Within PBEsol, a neutral Cu vacancy (next to 9 Cu and 3 Rh) in RhCu5 in R32 (24-atom cell, Cu-rich) is found to have a formation energy of 1.50 eV.

The (100) surface of Tb2B2C3 in Cmmm (5.0 Å film) was studied in PBEsol, where its magnetization M equals 1.72 μ_B/atom.

Within r2SCAN, a neutral zirconium monovacancy (V_{Zr}) (next to 1 Y, 4 Zn and 8 Zr) in YZr2Zn intermetallic in #99 (32-atom cell, chemical potentials of the pure elements) is found to have a formation energy of 1.96 eV.

A freestanding sheet of VNICl3 in #2 (1-layer) was studied in HISS, where its E_vac − E_VBM equals 7.82 eV.

Within PET-OMAD-S (machine-learned potential), a neutral Sr vacancy in Sr4PtAg in P4/mmm (24-atom cell, from the pure elements) is found to have a formation energy of 0.86 eV.

La8PtAu2 intermetallic in #12 was studied in HSE12s, where its calculated E_gap equals 0.00 eV.

Within r2SCAN, CsVSe3 in C2221 is found to have an a-axis length of 7.651 Å, a b-axis length of 13.31 Å and a cell parameter along the c axis of 5.750 Å.

Within r2SCAN+D3(BJ), a neutral tellurium monovacancy (V_{Te}) in a sheet of Ga2TeSe (simulation box of 32 atoms) is found to have an E_vac − E_VBM of 5.45 eV.

The (0 0 1) surface plane of KHg2AlS4 (potassium mercury aluminum sulfide) in #23 (12.7 Å thick film) was studied in HSEsol+SOC, where its calculated E_gap equals 2.90 eV.

CaMg2Zn9 intermetallic in #12 was studied in HSE06, where its calculated E_gap equals 0.00 eV.

Within PBEsol, a neutral Hf vacancy (site 1 of 2) in Hf2Zr2MoC5 in R3m (30-atom cell) is found to have a density of states N(E) averaged over approximately E_F ± 0.4 eV of 0.404 states/eV per atom.

Within PBEsol, LaHfSbO6 in #149 is found to have a bulk modulus B of 138 GPa.

Within PBEsol+D3(BJ), a freestanding sheet of o-SiP2 in #62 (3 monolayers) is found to have an E_vac − E_CBM of 4.33 eV.

Within HSE06, a (110) film of Co3Pt2Al (about 8 Å thick ({110} on the underlying tetragonal axes)) is found to have a calculated E_gap of 0.00 eV.

The (1 1 0) surface plane of ScPdIn2 intermetallic in #12 (9.0 Å thick film) was studied in HSE12, where its density of states N(E) averaged over approximately E_F ± 0.2 eV equals 0.413 states/eV per atom.

Within HSE06, a substitutional selenium impurity at the antimony site (Se_{Sb}) in a sheet of GeSbTe3 (site fraction 1/8) is found to have a workfunction of 5.07 eV.

The (1 1 0) surface plane of CaHf4Zn5 intermetallic in #123 (4.7 Å thick film) was studied in r2SCAN, where its surface energy γ equals 1.58 J/m2.

The (1 0 0) surface plane of Hg2SnSiAs4 in #82 (15.0 Å thick film) was studied in HSE06, where its E_vac − E_CBM equals 4.06 eV.

Within HSEsol, PuCo2Si2 (plutonium cobalt silicide) in #69 is found to have a density of states N(E) averaged over approximately E_F ± 0.4 eV of 0.272 states/eV per atom and a maximum atom-resolved spin moment of 4.698 μ_B.

Hf4VC5 (hafnium vanadium carbide) in #139 was studied in PBEsol (remark: without LO-TO splitting), where its highest phonon wavenumber at q = 0 (without LO–TO splitting) equals 771 cm-1.

The (0 0 1) surface plane of Ba2Si (barium silicide) in #62 (19.9 Å thick film) was studied in optB88-vdW (remark: doubtful: it includes the strain energy of another functional's geometry), where its surface energy γ equals 0.51 J/m2.

Mg2VO3 (magnesium vanadium oxide) in #12 was studied in mTASK, where its maximum atom-resolved spin moment equals 2.699 μ_B.

Within PBEsol, Sc5SbSe5 in #12 is found to have an elastic Debye temperature θ_D of 351.9 K.

A neutral manganese-on-magnesium antisite (Mn_{Mg}) in Li2MgMnF6 (lithium magnesium manganese fluoride) in #146 (simulation box of 40 atoms) was studied in r2SCAN, where its mean outward NN displacement Δr around the defect equals 0.098 Å and its maximum host-atom displacement equals 0.138 Å.

Within N12-SX, In2AlAs3 (indium aluminum arsenide) in #36 is found to have a calculated E_gap of 1.27 eV.

O substituting for N in BaCo2N2 in I4/mcm (1 in 12) was studied in HSE06, where its substitution energy equals -1.40 eV.

The (0 0 1) surface plane of Sc2IrO6 (scandium iridium oxide) in #136 (9.3 Å thick film) was studied in PBEsol, where its calculated E_gap equals 0.00 eV.

Within HSE06, InAl2As2Sb in #119 is found to have a calculated width of the largest electronic gap close to E_F of 1.357 eV and a calculated gap between the highest occupied and lowest unoccupied levels of 1.357 eV.

SnBi4S7 (tin bismuth sulfide) in #164 was studied in r2SCAN0, where its calculated width of the largest electronic gap close to E_F equals 1.725 eV and its calculated gap between the highest occupied and lowest unoccupied levels equals 1.725 eV.

The (100) surface of RbAgHgTe2 in C2/m (20.6 Å film) was studied in PBEsol, where its surface energy γ equals 0.18 J/m2.

Within PBEsol, Ta substituting for Zr in Sc4ZrRh5 in P4/mmm (1 in 4) is found to have a substitution energy of 0.96 eV.

Within PBEsol, Cs2MgCdAs2 (cesium magnesium cadmium arsenide) in #115 is found to have a bulk modulus B of 21 GPa.